{"formula": "titanium sulfide TiS", "sg": "P-6m2", "case": "(11-20) surface plane, 6.4 Å slab", "xc": "DFT-LDA", "E_surf [J/m²]": 2.1}
{"formula": "L21 LuCu2In", "case": "(110) surface plane, 4.6 Å slab", "xc": "PBE+D3(BJ)", "remark": "doubtful: it includes the strain energy of another functional's geometry", "E_surf [J/m²]": 1.7}
{"formula": "tantalum vanadium phosphide TaVP2", "sg": "Imm2", "case": "(100) surface plane, 9.6 Å slab", "xc": "DFT (PBEsol)", "E_surf [J/m²]": 3.0}
{"formula": "sodium iron arsenide NaFeAs", "sg": "P4/nmm", "case": "(100) surface plane, 3.9 Å slab", "xc": "DFT (PBEsol)", "remark": "doubtful: it includes the strain energy of another functional's geometry", "E_surf [J/m²]": 1.1}
{"formula": "Li2O", "sg": "Fm-3m", "case": "(111) surface, 15.9 Å film", "xc": "WC", "remark": "doubtful: it includes the strain energy of another functional's geometry", "E_surf [J/m²]": 0.6}
{"formula": "scandium niobium oxide ScNbO4", "sg": "I4_1/a", "case": "(001) surface plane, 8.0 Å slab", "xc": "MACE-MPA-0 (machine-learned potential)", "E_surf [J/m²]": 0.5}
{"formula": "WGeSi", "sg": "P4/mmm", "case": "(110) surface plane, 4.6 Å slab", "xc": "PET-OMat-S (machine-learned potential)", "E_surf [J/m²]": 1.7}
{"formula": "bcc Cr", "case": "(111) surface plane, 5.7 Å slab", "xc": "DFT (r2SCAN)", "remark": "doubtful", "E_surf [J/m²]": 3.8, "expt.": "Cr (bcc, Im-3m): mean surface energy = 2.2 J/m²"}
{"formula": "Ta5Nb", "sg": "P2/m", "case": "(100) surface, 5.7 Å film", "xc": "DFT (PBE)", "remark": "doubtful: it includes the strain energy of another functional's geometry", "E_surf [J/m²]": 2.9}
{"formula": "MgGeN2", "sg": "P3m1", "case": "(11-20) surface, 4.9 Å film", "xc": "PET-OMat-S (machine-learned potential)", "E_surf [J/m²]": 1.2}
{"formula": "GaAlAsSb", "sg": "P3m1", "case": "(11-20) surface, 6.2 Å film", "xc": "LAK", "remark": "doubtful: it includes the strain energy of another functional's geometry", "E_surf [J/m²]": 0.6}
{"formula": "intermetallic Sc2Ni2Sn", "sg": "P4/mbm", "case": "(100) surface plane, 3.6 Å slab", "xc": "PET-OMat-S (machine-learned potential)", "E_surf [J/m²]": 1.4}
{"formula": "niobium iridium germanide NbIrGe", "sg": "Pnma", "case": "(010) surface plane, 3.9 Å slab", "xc": "PET-OMat-S (machine-learned potential)", "E_surf [J/m²]": 1.7}
{"formula": "rutile-type PdF2", "case": "(100) surface plane, 4.8 Å slab", "xc": "DFT (PBEsol)", "E_surf [J/m²]": 0.5}
{"formula": "gallium scandium aluminum nitride Ga3ScAl2N6", "sg": "P31m", "case": "(10-10) surface plane, 14.6 Å slab", "xc": "DFT (PBEsol)", "remark": "doubtful: it includes the strain energy of another functional's geometry", "E_surf [J/m²]": 2.1}
{"formula": "zinc-blende CdS", "sg": "F-43m", "case": "(110) surface, 10.4 Å film", "xc": "Stillinger-Weber (force field)", "E_surf [J/m²]": 0.9}
{"formula": "In4AlP3Sb2", "sg": "R3m", "case": "(11-20) surface plane, 6.4 Å slab", "xc": "DFT-LDA", "remark": "doubtful: it includes the strain energy of another functional's geometry", "E_surf [J/m²]": 0.7}
{"formula": "Rb2BrI", "sg": "P4/mmm", "case": "(110) surface plane, 10.6 Å slab", "xc": "SevenNet-l3i5 (machine-learned potential)", "E_surf [J/m²]": 0.1}
{"formula": "tungsten molybdenum silicide W2MoSi6", "sg": "C222", "case": "(001) surface plane, 6.6 Å slab", "xc": "PW91", "remark": "doubtful: it includes the strain energy of another functional's geometry", "E_surf [J/m²]": 2.0}
{"formula": "scheelite ZrGeO4", "case": "(001) surface plane, 10.7 Å slab", "xc": "DFT (PBE)", "E_surf [J/m²]": 0.8}
{"formula": "A-type Sc2O3", "case": "(0001) surface plane, 5.6 Å slab", "xc": "DFT (PBEsol)", "E_surf [J/m²]": 0.6}
{"formula": "Heusler LuAu2In", "case": "(110) surface plane, 4.9 Å slab", "xc": "DFT (PBE)", "E_surf [J/m²]": 0.8}
{"formula": "In2GaN2As", "sg": "Imm2", "case": "(010) surface plane, 3.7 Å slab", "xc": "DFT-LDA", "remark": "doubtful: it includes the strain energy of another functional's geometry", "E_surf [J/m²]": 0.7}
{"formula": "scandium niobium silicide ScNbSi2", "sg": "Pmn2_1", "case": "(100) surface plane, 7.3 Å slab", "xc": "DFT (PBEsol)", "E_surf [J/m²]": 2.0}